Calculated properties

r2SCAN+rVV10 predicts that MnFeB$_{2}$ (Amm2) has a volume of 8.2 Å³/atom.
MACE-MPA-0 (machine-learned potential) predicts that Ti$_{2}$NiAs (P2$_{1}$/m) has a volume of 14.8 Å³/atom.
DFT-PBEsol gives Cd$_{3}$HgTe$_{4}$ (Amm2) a volume of 36.2 Å³/atom.
PET-MAD-S 1.6 (machine-learned potential) predicts that AgPd$_{2}$Bi (P4/mmm) has a volume of 18.5 Å³/atom.
DFT-PBEsol predicts that V$_{2}$NiRh (Cmcm) has a volume of 12.4 Å³/atom.
DFT-PBEsol gives Ta$_{2}$NbW$_{9}$ (Immm) a volume of 16.1 Å³/atom.
hybrid DFT (HSE06) gives Pb$_{4}$CdTeS$_{4}$ (Immm) a volume of 26.7 Å³/atom.
SevenNet-l3i5 (machine-learned potential) predicts that Ba$_{4}$Mg$_{4}$AsP$_{3}$O$_{2}$ (Amm2) has a volume of 23.5 Å³/atom.
MACE-MPA-0 (machine-learned potential) gives V9Se8 (P1) a volume of 17.1 Å³/atom.
DFT (r2SCAN) predicts that Hf$_{3}$In$_{5}$ (Cmmm) has a volume of 21.7 Å³/atom.
DFT (r2SCAN) predicts that Ca$_{2}$SiSe$_{4}$ (Cmmm) has a volume of 27.2 Å³/atom.
N12 predicts that PdIn3 (Cmcm) (remark: doubtful: it relaxed to a cell whose proportions differ from the given one's by over 8%) has a volume of 21.2 Å³/atom.
DFT (r2SCAN) gives PtAu5 (Cmmm) a volume of 17.1 Å³/atom.
DFT-PBEsol gives Co2NiAg (P4mm) a volume of 12.0 Å³/atom.
PET-OMAD-S (machine-learned potential) gives BaCa4Se5 (C2/m) a volume of 27.2 Å³/atom.
HSEsol predicts that Ba$_{4}$La$_{4}$Sb$_{3}$As (Amm2) has a volume of 36.0 Å³/atom.
WC gives TaNb$_{2}$Se$_{3}$ (R32) a volume of 17.8 Å³/atom.
DFT-PBEsol predicts that Mg$_{4}$SnGeO$_{8}$ (F$\bar{4}$3m) has a volume of 10.7 Å³/atom.
DFT-PBEsol gives Co4Pd2PtMn2 (C2/m) a volume of 12.6 Å³/atom.
DFT-PBEsol predicts that NaCuHgGeS4 (C2) has a volume of 21.9 Å³/atom.
DFT (r2SCAN) predicts that HfZrNb$_{2}$Sn$_{2}$ (I4mm) has a volume of 21.1 Å³/atom.
PET-OMat-S (machine-learned potential) predicts that PbMn$_{2}$Cl$_{6}$ (P$\bar{3}$1m) has a volume of 26.3 Å³/atom.
SOGGA predicts that Pd3Cd4 (Immm) has a volume of 16.8 Å³/atom.
rev-vdW-DF2 predicts that Al$_{2}$B$_{2}$Sb$_{3}$As (Cm) has a volume of 22.3 Å³/atom.